Calculated properties

When Os at the Si position in beta-Si<sub>3</sub>N<sub>4</sub> in P6<sub>3</sub>/m (charge +1, spin 1/2, about Cs symmetry, nucleus: N with 2 Si at 1.73 to 1.75 Å and 1 Os at 1.88 Å, 1.88 Å from the atom with the most spin, mean of 2 alike) is calculated with r2SCAN on HSE06 geometries (remark: the sign means little, as η is near 1), the C<sub>Q</sub>(¹⁴N) is -1.52 MHz.
When a pair made of B at the Al position and Be at the Al position in w-AlN (charge 0, spin 1/2, about C1 symmetry, nucleus: N with 1 B at 1.60 Å and 2 Al at 1.95 to 1.96 Å, with the most spin) is calculated with r2SCAN on HSE06 geometries, the C<sub>Q</sub>(¹⁴N) is 4.77 MHz and the Voronoi atomic spin population ρ is 0.772 electrons.